Simulation summary

## orthorhombic Eu-Er-Ga compound Eu3ErGa2 (Pmc2_1)
r2SCAN meta-GGA results
remark: 4f moments left out; the magnetic order is undecided
net spin moment: 1.2 Bohr magnetons per atom

## cubic scandium zirconium nitride Sc3ZrN4 (Pm-3m)
r2SCAN meta-GGA results
V/N: 12 Å³ per atom

## hexagonal lanthanum rhodium iodide La2Rh2I (P6_3/mmc)
r2SCAN+rVV10, from the Fermi surface results
mean plasma energy ħω_p: 2.08 eV

## monoclinic copper nickel sulfide CuNiS4 (P2_1/c)
r2SCAN meta-GGA results
density: 4.43 g cm⁻³
signed distance to the hull of all other phases (positive above): 7 meV/atom
cohesion energy: 3.70 eV/atom
DOS(EF): 0.30 per eV per atom

## tetragonal Mg-In-Ga compound Mg5InGa (P4/mmm)
DFT (PBEsol) results
elastic shear modulus: 24 GPa
elastic modulus: 60 GPa

## monoclinic Cs2PoO3 (P2_1/c)
r2SCAN meta-GGA results
r2SCAN electronic dielectric constant: 3.17

## orthorhombic TiO3H2 (Imm2)
r2SCAN+rVV10 results
net spin moment: 0.0 Bohr magnetons per atom

## orthorhombic Ca-Sn compound CaSn (Cmcm)
r2SCAN+rVV10 results
V/N: 30 Å³ per atom

## elpasolite ScNaCs2F6 (Fm-3m)
r2SCAN+rVV10 results
net spin moment: 0.0 Bohr magnetons per atom

## cubic Li-Ir-Tl compound Li2IrTl (F-43m)
r2SCAN meta-GGA results
net spin moment: 0.0 Bohr magnetons per atom

## orthorhombic potassium platinum arsenide K2PtAs2 (Cmcm)
r2SCAN+rVV10 results
net spin moment: 0.0 Bohr magnetons per atom

## trigonal rubidium palladium selenide RbPd2Se3 (P-3m1)
optB86b-vdW results
net spin moment: 0.0 Bohr magnetons per atom

## orthorhombic Cs3Te4Cl2 (Cmmm), without spin polarization
r2SCAN+rVV10 results
formation enthalpy: -1.2 eV/atom

## Ac2CoFeO6 (Fm-3m)
r2SCAN+U results
density: 9.20 g cm⁻³
signed distance to the hull of all other phases (positive above): -3 meV/atom

## tetragonal BiYO2Te (I4mm)
r2SCAN meta-GGA results
calculated energy band gap: 1.2 eV

## tetragonal InNaGeTe4 (I-4)
HSE06 hybrid DFT results
calculated direct gap Eg^dir: 1.95 eV

## RbVB2O6 (Cc)
DFT-LDA results
maximum longitudinal piezoelectric stress coefficient: 0.56 C/m2
maximum longitudinal piezoelectric coefficient d33: 26.3 pC/N
piezoelectric voltage coefficient g33 along the direction of its maximum: 367.9 mV m/N
highest piezoelectric charge constant in shear: 29.1 pC/N
hydrostatic piezoelectric charge coefficient: 11.4 pC/N
maximum electromechanical coupling coefficient k_t²: 12.4 %

## cubic magnesium nickel copper nitride MgNi6CuN2 (Fm-3m)
r2SCAN meta-GGA results
V/N: 10 Å³ per atom

## K2WP2 (Ibam)
r2SCAN+rVV10 results
calculated energy band gap: 0.1 eV

## Pd2InTe (Fm-3m)
r2SCAN+rVV10 results
net spin moment: 0.0 Bohr magnetons per atom

## rhombohedral protactinium telluride PaTe (R-3m)
r2SCAN meta-GGA results
net spin moment: 0.0 Bohr magnetons per atom

## HfTcSi (P-62m)
DFT-LDA results
formation enthalpy: -0.9 eV/atom

## ScB3C3 (P6322)
r2SCAN+rVV10 results
V/N: 10 Å³ per atom

## tetragonal thallium platinum titanium selenide Tl2PtTiSe4 (I4/mcm)
r2SCAN+rVV10 results
electron effective mass: 0.31 m₀